Compound; Space group; Case; Method; Remark; Result; measured
monoclinic Ti4CN3; C2/m; uniaxial strain ε = +0.8% along [100]; GFN1-xTB (tight binding); -; "energy relative to the unstrained cell 0.601 meV/atom; uniaxial stress, positive in tension 2.344 GPa"; -
rhombohedral Pb4Sb2S5Te2; R-3m; uniaxial strain ε = -1.6% along [1-100]; vdW-DF-cx; -; "energy relative to the unstrained cell 1.402 meV/atom; uniaxial stress, positive in tension -1.006 GPa"; -
B2 TiRu; Pm-3m; -; DFT-PBE; -; "lattice constant a 3.081 Å; density 8.459 g/cm³; mean distance to the nearest neighbour 2.668 Å"; a = 3.06 Å (CsCl type)
rhombohedral V3MoO6; R3; +2.4% [0001] uniaxial strain, lateral dimensions fixed; DFT-PBE; doubtful; "mean distance to the nearest neighbour 1.994 Å; shortest distance from Mo to its first shell of neighbours 2.077 Å; longest distance from Mo to its first shell of neighbours 2.125 Å"; -